Calculated properties

Crystal; System; Method; Remark; Result
N vacancy near the Si3N4/GaN interface, polar faces of GaN; 3.9 Å inside GaN from its Ga-polar (0001) interface with Si3N4 (interface 1), bonded to 4 Ga; hybrid DFT (HSE06); "one site in one model; a metastable level; this method missed its lab check"; "thermodynamic charge-state transition energy (+3/+2) from the valence band top of GaN 0.51 eV; trap depth below the GaN conduction band edge, +3/+2 transition 2.70 eV; ε(+3/+2) − E_VBM, a-Si3N4 -0.04 eV; EC − Et (+3/+2, a-Si3N4) 4.49 eV; thermodynamic charge-state transition energy (+2/+1) from the valence band top of GaN 0.42 eV; trap depth below the GaN conduction band edge, +2/+1 transition 2.79 eV"
Ga vacancy near the interface of Al2O3 on GaN(0001); 3.4 Å deep in GaN from interface 1, the Ga-polar (0001) face of GaN in contact with Al2O3, 4-fold N coordinated; DFT (r2SCAN); "one site in one model; a metastable level in HSE06; not converged with the cell's size; the same calculation in HSE06 missed its lab check"; thermodynamic charge-state transition energy (-2/-3) from the valence band top of GaN 1.18 eV
N vacancy near the SiO2/GaN interface, polar faces of GaN; 5.9 Å deep in GaN from interface 2, the N-polar (000-1) face of GaN in contact with SiO2, 4-fold Ga coordinated; TASK; "one site in one model; not converged with the cell's size; an unsure charge correction; the same calculation in HSE06 missed its lab check"; thermodynamic charge-state transition energy (+3/+1) from the valence band top of GaN 0.11 eV
near-interface interstitial H atom in the pseudomorphic Al0.25Ga0.75N-on-GaN(0001) stack; 2.5 Å into the Al0.25Ga0.75N from interface 1, the Ga face, (0001), of GaN against Al0.25Ga0.75N, bonded to 1 Ga + 1 N at charge +1, bonded to 1 Al + 2 Ga at charge -1; HISS; "one site in one model; a metastable level in HSE06; the same calculation in HSE06 missed its lab check"; thermodynamic charge-state transition energy (0/-1) from the valence band top of GaN 2.34 eV